Computed values

Calculations on AgZnGaTe3 [Cm, No. 8] with PBEsol+D3(BJ) (remark: doubtful: it includes the strain energy of another functional's geometry) yield a formation energy from the elements of -0.16 eV atom⁻¹.
Calculations on a (001)-oriented surface of CoNi2Al2 [I4/mmm, No. 139] (7.2-Å-thick slab) with PBEsol+DMFT yield a largest long-lived d-shell local moment in the paramagnetic state of 0.197 μB, a maximum equal-time d-shell moment of 1.320 μB and a quasiparticle mass renormalisation of 1.553.
Calculations on SrCu7O12 [Im-3, No. 204] with r2SCAN+rVV10 yield a DOS within ~0.4 eV of E_F of 0.425 states/eV per atom.
Calculations on a (100)-oriented surface of Hf2IrSi2 [P4/mbm, No. 127] (12.4-Å-thick slab) with DFT-LDA (remark: doubtful: it includes the strain energy of another functional's geometry) yield a surface energy per unit area of 2.43 J/m².
Calculations on a neutral Nb-on-Ti antisite in TiNbWN3 [P3m1] (24-atom cell) with SCAN yield a DOS within ~0.4 eV of E_F of 0.177 states/eV per atom.
With DFT-LDA, we obtain for neutral V(Si) (next to 4 Mo, 5 Si and 1 W) in NbWMo2Si8 [I4/mmm, No. 139] (24-atom simulation cell, with respect to the elemental phases) (remark: doubtful: it includes the strain energy of another functional's geometry) a formation energy E_f of 3.54 eV.
Calculations on In(Pb) in Sc2Pd2Pb [P4/mbm, No. 127] (1/6 substitution) with HSE12s yield a DOS within ~0.4 eV of E_F of 0.448 states/eV per atom.
Calculations on H(O) in ilmenite-type cadmium metastannate (1/24 substitution) with SevenNet-0+D3(BJ) (machine-learned potential) yield a ΔE_sub of 3.27 eV.
Calculations on a (11-20)-oriented surface of RbLiRhF6 [P312, No. 149] (5.3-Å-thick slab) with r2SCAN+rVV10 yield an electron affinity of 6.80 eV.
Calculations on Sn(In) in Y3Rh3In2 [P63/mcm, No. 193] (1/8 substitution) with r2SCAN meta-GGA yield a cell length a of 8.154 Å, a unit cell dimension c of 5.892 Å, an average bond length at the dopant site (8 nearest neighbors) of 2.902 Å and a volume change per atom of -0.022 %.
With HSEsol, we obtain for the (110) surface of MoPt [Pmma] (5.8 Å film) a DOS within ~0.2 eV of E_F of 0.756 states/eV per atom.
Calculations on the (101) surface of Nb4VGa3 [I4/mcm] (8.9 Å film) with SevenNet-0 (machine-learned potential) yield a surface energy per unit area of 2.05 J/m².
Calculations on a sheet of PbMnBr4 [P2/m, No. 10] (3L) with HSE06+D3 yield a cleavage energy of 0.14 J/m².
Calculations on a (001)-oriented surface of HfTi2V2N5 [I4/mmm, No. 139] (10.6-Å-thick slab) with optPBE-vdW yield a work function Φ of 3.39 eV.
Calculations on a (110)-oriented surface of Rb3As2 [C2/c, No. 15] (12.6-Å-thick slab) with HSE06 hybrid DFT yield a DOS within ~0.2 eV of E_F of 0.603 states/eV per atom.
Calculations on HfZr2PtTe8 [P3m1, No. 156] with HSE06+D3(BJ) yield a DOS within ~0.4 eV of E_F of 0.187 states/eV per atom.
Calculations on Se(Br) (2-fold site) in RbLaTl2Br6 [R3, No. 146] (x_Se = 16.7%) with r2SCAN+SOC yield a total spin moment m_s of the cell of 0.988 μB, a largest atomic spin magnetic moment of 0.319 μB and a maximum absolute local orbital moment of 0.015 μB.
With r2SCAN+D3(BJ), we obtain for Mg(Ag) in silver tricyanomethanide (AgC4N3) [Cm, No. 8] (1/4 substitution) a theoretical largest gap near E_F of 2.210 eV and a theoretical energy separation between the highest filled and lowest empty states of 0.000 eV.
With r2SCAN meta-GGA, we obtain for a (11-20) film of FePt2Au (about 8 Å thick, with Li for the outermost Au) a magnetic moment per atom of 0.99 μB/atom.
With r2SCAN meta-GGA, we obtain for Sn(Al) (site 6 of 7) in Al7P5As2 [Cm, No. 8] (1/21 substitution) a theoretical largest gap near E_F of 1.764 eV and a theoretical energy separation between the highest filled and lowest empty states of 0.000 eV.
With GGA-PBEsol, we obtain for a (100)-oriented surface of CsGdTe4 [P4/nbm, No. 125] (6.8-Å-thick slab) a surface energy per unit area of 0.40 J/m².
Calculations on a neutral vanadium antisite on the titanium site (4-fold site) in Ti2VC2 [C2/m, No. 12] (30-atom simulation cell) with GGA-PBEsol yield a DOS within ~0.4 eV of E_F of 0.565 states/eV per atom.
With GGA-PBEsol, we obtain for Al8P5As3 [Cm, No. 8] a theoretical largest gap near E_F of 1.640 eV and a theoretical energy separation between the highest filled and lowest empty states of 1.640 eV.
With r2SCAN meta-GGA, we obtain for a (010)-oriented surface of Zr4Ta2C5 [C2/m, No. 12] (9.7-Å-thick slab) a DOS within ~0.2 eV of E_F of 0.576 states/eV per atom.